Computed values

r2SCAN ΔSCF on HSE06 geometries run on amorphous ZrO2 on amorphous Al2O3, O atom (bonded to 3 Zr at 2.11 to 2.23 Å; 4.4 Å from the defect's centre; 3.6 Å into the amorphous ZrO2 from the other interface) at an O vacancy (charge 0; 4.1 Å into the amorphous ZrO2 from the interface) in a stack (remark: atoms' shifts narrowly missed their lab check; one small model of the interface; includes a wider rearrangement of the stack) finished: O 1s CLS vs. the same atom with the defect absent = 0.10 eV
r2SCAN ΔSCF on HSE06 geometries run on Si(001)–Al2O3 interface, O atom (bonded to 3 Al at 1.76 to 1.84 Å; 4.5 Å from the defect's centre; 2.4 Å into the amorphous Al2O3 from the interface) at an O vacancy (charge +2; 4.3 Å into the amorphous Al2O3 from the interface) in a stack (remark: atoms' shifts narrowly missed their lab check; one small model of the interface; includes a wider rearrangement of the stack; an unsure alignment) finished: O 1s CLS vs. the same atom with the defect absent = 0.99 eV
LAK ΔSCF on r2SCAN geometries run on a-In-Zn-O (cation ratio In:Zn = 2:1), O atom (neighbours In at 2.15 Å (which has 6 O), In at 2.17 Å (5 O), In at 2.28 Å (6 O), In at 2.37 Å (5 O); 2.5 Å from the defect) at an O vacancy (charge +2; the missing O was bonded to 3 In; nearest metals In at 2.3 Å, In at 2.7 Å, In at 2.8 Å, Zn at 2.9 Å and Zn at 3.0 Å) (remark: not checked against measurements; a learned potential made the glass; includes a lasting rearrangement of the glass; without the cell's charged background, about 0.2 eV higher per unit of positive charge) finished: O 1s binding energy relative to the average for oxygen in the defect-free film = -0.05 eV
HSE06 ΔSCF on r2SCAN geometries run on amorphous In-Ga-Zn oxide (In:Ga:Zn = 2:3:1), O atom (neighbours Ga at 1.83 Å (which has 3 O), Ga at 1.85 Å (4 O), Ga at 1.87 Å (5 O); 2.45 Å from the defect) at interstitial H (charge -1; as H on metal; nearest metals Ga at 1.6 Å, Ga at 2.3 Å, Ga at 2.5 Å, Ga at 2.7 Å and Ga at 3.0 Å) (remark: not checked against measurements; a learned potential made the glass; usually not the lowest form at this charge; without the cell's charged background, about 0.2 eV higher per unit of positive charge) finished: O 1s binding energy relative to the average for oxygen in the defect-free film = -0.11 eV
PBEsol ΔSCF on HSE06 geometries run on Si(001)–SiO2 interface, O atom (bonded to 2 Si at 1.61 to 1.63 Å with an angle of 152°; 3.2 Å from the defect's centre; 0.4 Å into the amorphous SiO2 from the interface) at a regular Si-Si bond with added H (charge +1; 0.1 Å into the Si from the interface) in a stack (remark: atoms' shifts narrowly missed their lab check; one small model of the interface; the passivant doesn't stay bonded at the defect; the named bond stays whole, and another breaks) finished: core-level shift (CLS) of O 1s from its mean binding energy inside the pristine (defect-free) amorphous SiO2 = -0.37 eV, O 1s binding energy shift due to initial-state effects, relative to the line averaged over the interior of the amorphous SiO2 before the defect is introduced = 0.78 eV, final-state contribution to the O 1s core-level shift relative to the mean line inside defect-free amorphous SiO2 = -1.15 eV
r2SCAN ΔSCF run on non-crystalline In–Ga–Zn oxide with [In]:[Ga]:[Zn] = 4:1:1, O atom (of a hydroxyl; neighbours Zn at 1.98 Å (which has 4 O), In at 2.17 Å (6 O); H at 0.968 Å; 0.97 Å from the defect) at interstitial H (charge -1; as a hydroxyl; nearest metals Zn at 2.4 Å, In at 2.7 Å, In at 3.1 Å, Ga at 3.1 Å and Ga at 3.2 Å) (remark: a learned potential made the glass; it may ionize in a larger cell; metals trap two of the electrons, and in HSE06 such forms are almost never as stable as charge +1; includes a lasting rearrangement of the glass; without the cell's charged background, about 0.2 eV higher per unit of positive charge) finished: O 1s binding energy relative to the average for oxygen in the defect-free film = 0.96 eV
HSE06 ΔSCF on r2SCAN geometries run on a-In-Ga-O (cation ratio In:Ga = 1:2), O atom (neighbours In at 1.99 Å (which has 4 O), In at 2.02 Å (5 O), Ga at 2.05 Å (5 O); 2.85 Å from the defect) at an O vacancy (charge +2; the missing O was bonded to 1 In and 2 Ga; nearest metals Ga at 2.4 Å, In at 2.5 Å, Ga at 2.5 Å, In at 3.1 Å and Ga at 3.6 Å) (remark: not checked against measurements; a learned potential made the glass; includes a lasting rearrangement of the glass; without the cell's charged background, about 0.2 eV higher per unit of positive charge) finished: O 1s binding energy relative to the average for oxygen in the defect-free film = -0.32 eV
HSE06 ΔSCF run on a-HfO2/a-In3GaZn2O8 stack, O atom (bonded to 2 Hf at 1.97 to 2.03 Å and 1 Zn at 2.16 Å; 5.2 Å from the defect's centre; 1.3 Å into the amorphous HfO2 from the interface) at an O vacancy with added 2 H (charge +2; 0.4 Å into the amorphous In3GaZn2O8 from the interface) in a stack (remark: atoms' shifts narrowly missed their lab check; one small model of the interface) finished: core-level shift (CLS) of O 1s from its mean binding energy inside the pristine (defect-free) amorphous HfO2 = -0.26 eV
r2SCAN ΔSCF run on non-crystalline In–Ga–Zn oxide with [In]:[Ga]:[Zn] = 3:2:1, O atom (neighbours Zn at 2.04 Å (which has 4 O), Zn at 2.05 Å (3 O), In at 2.06 Å (6 O), In at 2.13 Å (6 O); 3.56 Å from the defect) at an O vacancy holding one H (charge -1; as H on metal; the missing O was bonded to 1 In, 1 Ga and 1 Zn; nearest metals In at 1.9 Å, Ga at 2.0 Å, Zn at 2.4 Å, In at 2.5 Å and Ga at 3.0 Å) (remark: not checked against measurements; a learned potential made the glass; it may ionize in a larger cell; metals trap two of the electrons, and in HSE06 such forms are almost never as stable as charge +1; includes a lasting rearrangement of the glass; without the cell's charged background, about 0.2 eV higher per unit of positive charge) finished: O 1s binding energy relative to the average for oxygen in the defect-free film = -0.15 eV
r2SCAN ΔSCF run on non-crystalline In–Ga–Zn oxide with [In]:[Ga]:[Zn] = 4:2:3, O atom (neighbours In at 2.08 Å (which has 5 O), Zn at 2.17 Å (4 O), In at 2.17 Å (5 O), In at 2.23 Å (6 O); 2.51 Å from the defect) at an O vacancy (charge 0; the missing O was bonded to 1 In, 1 Ga and 2 Zn; nearest metals Ga at 1.5 Å, Zn at 1.7 Å, Zn at 2.1 Å, In at 2.4 Å and Zn at 3.4 Å) (remark: not checked against measurements; a learned potential made the glass) finished: O 1s binding energy relative to the average for oxygen in the defect-free film = 0.03 eV
r2SCAN ΔSCF on r2SCAN+rVV10 geometries run on adsorbate-free Cu(111), O atom (in NO2; bonded to N, and to Cu of the surface; one of 2 alike) of reacted HNO3 (split into NO2 (on Cu) and OH (on Cu)), adsorbed at an areal density of 1.14/nm² (remark: not checked against measurements; other products may be lower) finished: O 1s BE shift (after adding the work function of the surface without adsorbates, reference: O attached to N in HNO3 vapor) = -4.15 eV, O 1s BE shift, initial-state part (adsorbate-free surface WF added, reference: O bonded to N in gas-phase HNO3) = -0.15 eV, O 1s BE shift due to final-state effects, referenced to O bound to N in HNO3 vapor (WF of the adsorbate-free surface added to the BE) = -4.00 eV
HSE06 ΔSCF on r2SCAN geometries run on tetragonal SnO, complex of hydrogen in an interstitial position and potassium at the tin position, charge 0, atom: O with 1 H at 0.98 Å, 3 Sn at 2.28 to 2.39 Å and 1 K at 2.79 Å, 1.0 Å from the defect (remark: such values missed their lab check) finished: O 1s core-level binding energy shift from the defect-free crystal = 1.41 eV
HSE06 ΔSCF on r2SCAN geometries run on a-In-Zn-O (cation ratio In:Zn = 1:3), O atom (of a hydroxyl; neighbours Zn at 2.00 Å (which has 4 O), Zn at 2.01 Å (4 O), In at 2.24 Å (3 O); H at 1.006 Å; 1.01 Å from the defect) at interstitial H (charge -1; as a hydroxyl; nearest metals Zn at 2.3 Å, Zn at 2.4 Å, Zn at 2.4 Å, In at 2.7 Å and Zn at 2.8 Å) (remark: a learned potential made the glass; it may ionize in a larger cell; metals trap two of the electrons, and in HSE06 such forms are almost never as stable as charge +1; includes a lasting rearrangement of the glass; without the cell's charged background, about 0.2 eV higher per unit of positive charge) finished: O 1s binding energy relative to the average for oxygen in the defect-free film = 1.06 eV
HSE06 ΔSCF on r2SCAN geometries run on a-In-Zn-O (cation ratio In:Zn = 1:1), O atom (neighbours Zn at 1.99 Å (which has 4 O), In at 2.10 Å (6 O), In at 2.23 Å (6 O), In at 2.28 Å (5 O)), defect-free, melt-quenched sample 5 (remark: not checked against measurements; a learned potential made the glass) finished: O 1s binding energy relative to the average for oxygen in the defect-free film = 0.00 eV
PBEsol ΔSCF on HSE06 geometries run on a-HfO2/a-InGaZnO4 stack, O atom (bonded to 3 Hf at 2.00 to 2.21 Å; 1.8 Å from the defect's centre; 1.8 Å into the amorphous HfO2 from the interface) at an O vacancy (charge +2; 1.8 Å into the amorphous HfO2 from the interface) in a stack (remark: atoms' shifts narrowly missed their lab check; one small model of the interface) finished: core-level shift (CLS) of O 1s from its mean binding energy inside the pristine (defect-free) amorphous HfO2 = 0.89 eV, O 1s binding energy shift due to initial-state effects, relative to the line averaged over the interior of the amorphous HfO2 before the defect is introduced = 0.91 eV, final-state contribution to the O 1s core-level shift relative to the mean line inside defect-free amorphous HfO2 = -0.02 eV
r2SCAN ΔSCF run on monoclinic HfO2 (P21/c), vacancy of Hf next to interstitial Li, charge -1, atom: O with 1 O at 1.49 Å, 1 Li at 2.09 Å and 1 Hf at 2.15 Å, 2.1 Å from the defect (remark: such values missed their lab check) finished: O 1s BE shift referenced to the same crystallographic site in the pristine host = 1.60 eV, O 1s core-level shift with respect to the site-averaged pristine bulk value = 1.36 eV, initial-state term of ΔE_B(O 1s) (defective minus perfect crystal, same site) = 1.49 eV, final-state term of the O 1s CLS (referenced to the equivalent site in the defect-free bulk) = 0.11 eV
HSE06 ΔSCF run on amorphous HfO2 on amorphous In2O3, O atom (bonded to 1 H at 1.01 Å and 3 In at 2.18 to 2.28 Å; bonded to the added H; 3.8 Å into the amorphous In2O3 from the interface) at an In vacancy with added 3 H (charge 0; 3.4 Å into the amorphous In2O3 from the interface) in a stack (remark: atoms' shifts narrowly missed their lab check; one small model of the interface; includes a wider rearrangement of the stack) finished: core-level shift (CLS) of O 1s from its mean binding energy inside the pristine (defect-free) amorphous In2O3 = 1.04 eV
HSE06 ΔSCF on r2SCAN geometries run on a-In-Zn-O (cation ratio In:Zn = 1:5), O atom (neighbours Zn at 1.97 Å (which has 4 O), In at 2.06 Å (4 O), In at 2.10 Å (5 O); 2.43 Å from the defect) at an O vacancy holding one H (charge +1; as H on metal; the missing O was bonded to 2 In and 2 Zn; nearest metals Zn at 1.9 Å, In at 2.2 Å, In at 2.4 Å, Zn at 2.7 Å and Zn at 3.6 Å) (remark: not checked against measurements; a learned potential made the glass; without the cell's charged background, about 0.2 eV higher per unit of positive charge) finished: O 1s binding energy relative to the average for oxygen in the defect-free film = 0.28 eV
r2SCAN ΔSCF run on amorphous Ga-Zn oxide (Ga:Zn = 2:1), O atom (neighbours Ga at 1.90 Å (which has 4 O), Ga at 1.94 Å (4 O), Zn at 2.00 Å (4 O); 1.95 Å from the defect) at an O vacancy (charge +2; the missing O was bonded to 2 Ga and 1 Zn; nearest metals Zn at 1.8 Å, Ga at 2.1 Å, Ga at 2.6 Å, Zn at 3.0 Å and Ga at 3.3 Å) (remark: not checked against measurements; a learned potential made the glass; without the cell's charged background, about 0.2 eV higher per unit of positive charge) finished: O 1s binding energy relative to the average for oxygen in the defect-free film = 0.83 eV
HSE06 ΔSCF on r2SCAN+rVV10 geometries run on hydroxylated hexagonal La2O3(0001), with 10.0 OH per nm², O atom (in CHO2; bonded to C, and to 2 La of the surface; accepting an H bond from O) of the adsorbed product of the step OH* + HCOOH → O2CH* + H2O, coverage 0.83 per nm² (remark: not checked against measurements; one of several forms of this termination; the surface is metastable, as it has a lower form; the product may have lower forms; a little less sure, as it converged slowly) finished: O 1s BE shift (reference: O attached to C in HCOOH vapor) = -3.02 eV
r2SCAN ΔSCF on r2SCAN+rVV10 geometries run on α-cristobalite SiO2(101) with 4.9 single silanols per nm², O atom (in C4H13N2O3Si; bonded to 2 O) of the adsorbed product of the step O-SiH(NMe2)2* + O3 → O-Si(NMe2)2(OOOH)* (earlier: SiH(NMe2)3 binds at O-H and loses NMe2 as HNMe2), coverage 0.61 per nm² (remark: not checked against measurements; the product may have lower forms; less sure, as electrons probably drifted into a level that the hole pulls down) finished: core-level O 1s binding-energy shift relative to O bonded to 2 O in gaseous O3 = -6.67 eV, final-state (screening) contribution to the O 1s core-level binding-energy shift relative to O bonded to 2 O in gaseous O3 = -2.40 eV
r2SCAN ΔSCF on HSE06 geometries run on amorphous La2O3 on amorphous HfO2, O atom (bonded to 4 La at 2.35 to 2.54 Å; 2.4 Å from the defect's centre; 3.1 Å into the amorphous La2O3 from the interface) at an O vacancy (charge +2; 3.5 Å into the amorphous La2O3 from the interface) in a stack (remark: atoms' shifts narrowly missed their lab check; one small model of the interface; includes a wider rearrangement of the stack) finished: core-level shift (CLS) of O 1s from its mean binding energy inside the pristine (defect-free) amorphous La2O3 = 0.29 eV
r2SCAN ΔSCF run on non-crystalline In–Ga–Zn oxide with [In]:[Ga]:[Zn] = 1:3:6, O atom (of a hydroxyl; neighbours Zn at 1.98 Å (which has 4 O), Zn at 2.15 Å (5 O), In at 2.33 Å (6 O); H at 0.983 Å; 0.98 Å from the defect) at interstitial H (charge +1; as a hydroxyl; nearest metals Zn at 2.4 Å, Zn at 2.4 Å, Zn at 2.5 Å, In at 2.8 Å and Ga at 2.8 Å) (remark: a learned potential made the glass; includes a lasting rearrangement of the glass; without the cell's charged background, about 0.2 eV higher per unit of positive charge) finished: O 1s binding energy relative to the average for oxygen in the defect-free film = 1.33 eV
HSE06 ΔSCF on r2SCAN geometries run on a-In-Ga-O (cation ratio In:Ga = 3:1), O atom (neighbours In at 2.09 Å (which has 5 O), In at 2.15 Å (6 O), In at 2.15 Å (6 O); 3.99 Å from the defect) at interstitial H (charge -1; as H on metal; nearest metals Ga at 1.6 Å, Ga at 2.9 Å, In at 2.9 Å, In at 3.0 Å and Ga at 3.2 Å) (remark: not checked against measurements; a learned potential made the glass; usually not the lowest form at this charge; without the cell's charged background, about 0.2 eV higher per unit of positive charge) finished: O 1s binding energy relative to the average for oxygen in the defect-free film = -0.51 eV
r2SCAN ΔSCF on HSE06 geometries run on amorphous Al2O3 on amorphous InGa3Zn2O8, O atom (bonded to 1 H at 0.99 Å, 1 Al at 1.79 Å and 1 Ga at 2.04 Å; bonded to the added H; 0.8 Å into the amorphous InGa3Zn2O8 from the interface) at interstitial H (charge +1; 1.6 Å into the amorphous InGa3Zn2O8 from the interface) in a stack (remark: atoms' shifts narrowly missed their lab check; one small model of the interface) finished: core-level shift (CLS) of O 1s from its mean binding energy inside the pristine (defect-free) amorphous InGa3Zn2O8 = 1.45 eV
HSE06 ΔSCF on r2SCAN geometries run on a-Ga-Zn-O (cation ratio Ga:Zn = 1:1), O atom (of a hydroxyl; neighbours Ga at 1.86 Å (which has 4 O), Zn at 2.16 Å (4 O), Zn at 2.20 Å (4 O); H at 1.046 Å; 1.05 Å from the defect) at interstitial H (charge -1; as a hydroxyl; nearest metals Ga at 2.3 Å, Zn at 2.4 Å, Zn at 2.6 Å, Zn at 2.7 Å and Zn at 2.9 Å) (remark: a learned potential made the glass; metals trap two of the electrons; without the cell's charged background, about 0.2 eV higher per unit of positive charge) finished: O 1s binding energy relative to the average for oxygen in the defect-free film = 1.07 eV
LAK ΔSCF on r2SCAN geometries run on m-HfO2(001) between two TaC(001) contacts, O atom (bonded to 2 Hf at 1.96 to 1.98 Å with an angle of 107°; 2.3 Å from the defect's centre; 3.4 Å into the monoclinic HfO2(001) from the electrode's outer plane) at an O vacancy (2.1 Å into the monoclinic HfO2(001) from the electrode's outer plane) in a stack (remark: atoms' shifts narrowly missed their lab check; one small model of the interface; the stack has a lower, rebuilt form; atoms move off their sites; the shift's zero is unsure by a few tenths of an eV) finished: O 1s core-level shift relative to the mean binding energy 3 to 5.5 Å from the metal in defect-free monoclinic HfO2(001) = -0.81 eV
r2SCAN ΔSCF run on non-crystalline In–Ga–Zn oxide with [In]:[Ga]:[Zn] = 2:1:3, O atom (neighbours In at 2.03 Å (which has 6 O), In at 2.08 Å (5 O), In at 2.08 Å (6 O)), defect-free, melt-quenched sample 4 (remark: not checked against measurements; a learned potential made the glass) finished: O 1s binding energy relative to the average for oxygen in the defect-free film = -0.47 eV
PBEsol ΔSCF on HSE06 geometries run on HfO2 (monoclinic, (001) orientation) on SiO2 (amorphous), O atom (bonded to 1 Si at 1.57 Å and 1 Hf at 2.00 Å with an angle of 152°; 3.1 Å from the defect's centre; 1.5 Å into the amorphous SiO2 from the interface) at an O vacancy with added 2 H (charge -2; 1.2 Å into the monoclinic HfO2 from the interface) in a stack (remark: atoms' shifts narrowly missed their lab check; one small model of the interface) finished: O 1s CLS vs. the same atom with the defect absent = -0.61 eV, initial-state part of the defect-induced O 1s BE shift (same atom, with vs. without the defect) = -0.58 eV, core-hole screening contribution to the O 1s shift with respect to the same atom in the absence of the defect = -0.03 eV
r2SCAN ΔSCF run on m-ZrO2, complex of aluminum at the zirconium position and aluminum at the zirconium position, charge 0, atom: O with 1 O at 1.48 Å, 1 Al at 1.87 Å and 1 Zr at 2.38 Å, 1.9 Å from the defect (remark: such values missed their lab check) finished: O 1s BE shift referenced to the same crystallographic site in the pristine host = 2.05 eV, O 1s core-level shift with respect to the site-averaged pristine bulk value = 2.27 eV, initial-state term of ΔE_B(O 1s) (defective minus perfect crystal, same site) = 1.74 eV, final-state term of the O 1s CLS (referenced to the equivalent site in the defect-free bulk) = 0.31 eV
HSE06 ΔSCF on r2SCAN+rVV10 geometries run on (1-102) face of alpha-phase Al2O3, hydroxylated to 4.1 terminally bound and 4.1 bridge-bonded OH per nm², O atom (in C5H7O2; bonded to C, and to Al of the surface; accepting an H bond from O; O-C 1.28 Å, O-surface Al 1.99 Å) of reacted acetylacetone (enol) (split into C5H7O2 (on Al) and H (on O)), adsorbed at an areal density of 0.82/nm² (remark: not checked against measurements; other products may be lower) finished: core-level shift (CLS) of O 1s with respect to O bound to C in the free acetylacetone molecule = 0.05 eV
r2SCAN ΔSCF on r2SCAN+rVV10 geometries run on bare Mo(110), O atom (bonded to P, and to 2 Mo of the surface) of intact adsorbed BuPO3H2, coverage 0.65 per nm² (remark: not checked against measurements) finished: core-level O 1s binding-energy shift (relative to O bonded to P in gaseous BuPO3H2, after adding the adsorbate-free surface's work function) = 0.31 eV, initial-state part of the O 1s shift (relative to O bonded to P in gaseous BuPO3H2, after adding the adsorbate-free surface's work function) = 3.17 eV, final-state (screening) part of the O 1s shift (relative to O bonded to P in gaseous BuPO3H2, after adding the adsorbate-free surface's work function) = -2.86 eV